tetragonal ScC (space group No. 139) was studied in r2SCAN, with independent particles, where its film's extinction coefficient k at 193 nm equals 1.83, its film's refractive index n at 193 nm equals 1.56 and its thickness for an optical density of 3 at 193 nm equals 59 nm. orthorhombic Sr$_{2}$PbO$_{4}$ (space group No. 55) was studied in r2SCAN with the gap of HSE06, with independent particles, where its film's extinction coefficient k at 193 nm equals 0.70 and its film's refractive index n at 193 nm equals 2.37. Within r2SCAN, with independent particles, Pa2Os6B (space group Fm-3m) is found to have a film's extinction coefficient k at 193 nm of 2.86 and a film's refractive index n at 193 nm of 1.63. Within r2SCAN, with independent particles, orthorhombic MnIr$_{2}$ (space group No. 71) is found to have a film's extinction coefficient k at 193 nm of 2.07, a film's refractive index n at 193 nm of 1.09 and a thickness for an optical density of 3 at 193 nm of 54 nm. Sb5S8 (space group F-43m) was studied in r2SCAN+rVV10, with independent particles, where its film's extinction coefficient k at 193 nm equals 1.99 and its film's refractive index n at 193 nm equals 1.20. Within r2SCAN+U with the gap of HSE06, with independent particles, triclinic CaV$_{13}$O$_{18}$ (space group No. 1) is found to have a film's extinction coefficient k at 193 nm of 0.44 and a film's refractive index n at 193 nm of 2.18. cubic Al$_{5}$S$_{8}$ (space group No. 216) was studied in r2SCAN+rVV10, with independent particles, where its film's extinction coefficient k at 193 nm equals 1.55 and its film's refractive index n at 193 nm equals 3.48. B32 NaIn was studied in r2SCAN, with independent particles, where its film's extinction coefficient k at 193 nm equals 1.50, its film's refractive index n at 193 nm equals 0.31 and its thickness for an optical density of 3 at 193 nm equals 81 nm.